Simulation summary

compound & space group & method & volume [Å³/atom] \\
\hline
Cd$_{2}$Mg$_{2}$SeTe$_{3}$ & C2, no. 5 & DFT (PBEsol) & 32.0 \\